1. Ga7Te10 [R32]: hybrid DFT (HSE06) computed widest DOS gap near the Fermi level E_F 1.614 eV, computed E_LUMO − E_HOMO 1.614 eV
2. Ga2InP3 [C2], neutral gallium monovacancy (site 1 of 2), 36-atom cell: DFT (r2SCAN) computed widest DOS gap near the Fermi level E_F 1.672 eV, computed E_LUMO − E_HOMO 0.000 eV
3. SnZrCa2N4 [P2/m], neutral native calcium interstitial, 32-atom cell: hybrid DFT (HSE06) computed widest DOS gap near the Fermi level E_F 1.856 eV, computed E_LUMO − E_HOMO 0.157 eV
4. ZnP2O4H4 [Pmma], neutral hydrogen monovacancy (site 1 of 2), 44-atom cell: HSE06+D3(BJ) computed widest DOS gap near the Fermi level E_F 2.978 eV, computed E_LUMO − E_HOMO 2.978 eV, M_tot per cell 1 μ_B, largest single-site spin moment (m_max) 0.269 μ_B